First-principles data

crystal & symmetry & system & functional & remark & energy relative to the P-31m ordering with 67% unlike pairs [meV per atom] \\
\hline
HfZr2Se6 & P-31c & - & LDA & doubtful: it includes the strain energy of another functional's geometry & 0.029 \\
HfTi2Te6 & P-31c & - & HSE06+D3(BJ) & doubtful: it includes the strain energy of another functional's geometry & -0.918 \\
ZrSn2S6 & P-31c & - & r2SCAN50 & doubtful: it includes the strain energy of another functional's geometry & -1.358 \\
Mn2GeBr6 & #163 & - & HSE06 & doubtful: it includes the strain energy of another functional's geometry & -1.066 \\
AuPd2Te6 & #162 & 33% unlike-species pairs, P-31m ordering & r2SCAN+SOC & doubtful: it includes the strain energy of another functional's geometry & 5.954 \\
Li2TeF6 & P312 & - & RPA@r2SCAN & - & 69.98 \\